Calculated properties

According to N12, the europium bismuth antimonide Eu₂BiSb₂ (Immm) has a magnetic moment per atom of 2.74 μ_B/atom.
At the rev-vdW-DF2 level, CuSnBi intermetallic (I4mm) shows a calculated energy band gap of 0.00 eV.
According to PBEsol, Hf5C4O (Immm) has a mean atomic volume of 12.1 Å³ per atom.
According to CHGNet 0.3.0+D3(BJ) (machine-learned potential), the bismuth niobium oxide Bi₃NbO₇ (C222₁) (under biaxial strain of +0.8% in the (010) plane) has a mean atomic volume of 15.0 Å³ per atom.